Calculated properties

With DFT-r2SCAN, we obtain for a niobium dopant on a tantalum site (next to 4 Ge and 1 Si) in ordered TaVGe₀.₅Si₀.₅ in P4mm, No. 99 (substituted fraction x = 1/8) a density of states within about 0.4 eV of the Fermi level of 0.522 states/eV per atom. Calculations on a neutral lanthanum vacancy in lanthanum rhodium cobalt boride La₂Rh₃Co₂B₄ in Fmmm, No. 69 (cell size N_atoms = 33) with MVS yield a density of states within about 0.4 eV of the Fermi level of 0.312 states/eV per atom. With N12, we obtain for the lanthanum manganese ruthenium carbide LaMnRuC₂ in I-4m2, No. 119 a density of states within about 0.4 eV of the Fermi level of 0.738 states/eV per atom, a spin polarisation near the Fermi level of -23.99 % and a largest spin moment on one atom of 1.403 μB. With optB88-vdW, we obtain for ordered PdIn₀.₅Ga₀.₅ in P6₃/mmc, No. 194 a density of states within about 0.4 eV of the Fermi level of 0.296 states/eV per atom.